Calculated properties

[vdW-DF-cx] ScInAlGaO6 in R3, no. 146: electron effective mass m* = 0.32 m_0
[PBE] Y5Sc3In4N12 in I-4m2, no. 119: electron effective mass m* = 0.25 m_0
[r2SCAN+D3(BJ)-ATM] In4P2AsSb in Pmm2 (remark: doubtful: the gap is so narrow that the bands may be inverted): electron effective mass m* = 0.03 m_0
[LDA] Sb2SSeTe in R3m, no. 160: electron effective mass m* = 0.94 m_0
[LDA] AlSe (aluminum monoselenide) in C2/m, no. 12, two-dimensional crystal, N = 2 layers: electron effective mass m* = 0.35 m_0
[PBE+D3(BJ)] HfPtS2Se2 in Pm, no. 6, two-dimensional crystal, 1 monolayer: electron effective mass m* = 0.42 m_0
[rev-vdW-DF2] In2Al3Sb5 in Imm2: electron effective mass m* = 0.03 m_0
[LDA] Sn4Se5S3 in Cm, sheet, 1 layer (remark: doubtful): electron effective mass m* = 0.31 m_0
[r2SCAN] WSSe in P-3m1, no. 164: electron effective mass m* = 0.50 m_0
[PBEsol] LuSc2TaO7 in C2221, no. 20 (remark: doubtful): electron effective mass m* = 1.11 m_0
[vdW-DF] Pb4SnS4Se in I4mm, no. 107: electron effective mass m* = 0.24 m_0
[r2SCAN] PbSbAsO6 in P-31c, no. 163: electron effective mass m* = 0.39 m_0